Computed values

Crystal, Symmetry, Functional, Calculated electronic band gap [eV], experiment
trigonal Bi2Ge2Po2Te3, P3m1, DFT-HSE06, 0.63, -
NpPtGa, P213, DFT-r2SCAN, 0.00, -
AlB2-type ScB2, -, DFT-PBE, 0.00, "band gap = 0 eV (a metal, no gap)"
hexagonal Ca2SBr2, P63/mmc, r²SCAN+rVV10, 3.89, -